DFT results

cubic Fe2Th (space group Fd-3m), ferromagnetically ordered / LDA / formation energy from the elements -0.1 eV per atom
trigonal C6HfMo3W2 (space group P3m1) / MACE-MPA-0 (machine-learned potential) / formation energy from the elements -0.1 eV per atom
rhombohedral Al2O6ScY (space group R3) / MACE-MPA-0 (machine-learned potential) / formation energy from the elements -3.4 eV per atom
B33 CuZr / MS2 (remark: doubtful: it includes the strain energy of another functional's geometry) / formation energy from the elements -0.2 eV per atom
cubic CoMgO3 (space group Pm-3m) / PBEsol / formation energy from the elements -1.3 eV per atom
trigonal ordered CdS0.5Se0.5 (space group P3m1) / MACE-MPA-0 (machine-learned potential) / formation energy from the elements -0.6 eV per atom
trigonal Co2W (space group P-3m1) / PET-OMat-S (machine-learned potential) / formation energy from the elements 0.3 eV per atom
hexagonal Ag5Sr (space group P6/mmm) / PBE (remark: doubtful: it includes the strain energy of another functional's geometry) / formation energy from the elements -0.2 eV per atom
tetragonal NbO6Sr2Ti (space group P4/mmm) / r²SCAN / formation energy from the elements -3.3 eV per atom
trigonal GeTa2 (space group P-3m1) / r²SCAN (remark: doubtful: it includes the strain energy of another functional's geometry) / formation energy from the elements 0.1 eV per atom
tetragonal AgReS4 (space group I41/amd) / PBEsol (remark: doubtful: it includes the strain energy of another functional's geometry) / formation energy from the elements 0.0 eV per atom
hexagonal AlBiO3 (space group P63/mmc) / revPBE / formation energy from the elements -1.7 eV per atom
trigonal SSe3TaW (space group P3m1) / LDA (remark: doubtful: it includes the strain energy of another functional's geometry) / formation energy from the elements -0.8 eV per atom
LuCo3P2 (space group P6/mmm) / r²SCAN (remark: doubtful: it includes the strain energy of another functional's geometry) / formation energy from the elements -0.7 eV per atom
tetragonal C2TaV (space group P4/mmm) / PET-OMat-S (machine-learned potential) / formation energy from the elements -0.5 eV per atom
monoclinic CoNiRu2 (space group Cm) / SevenNet-l3i5 (machine-learned potential) / formation energy from the elements 0.2 eV per atom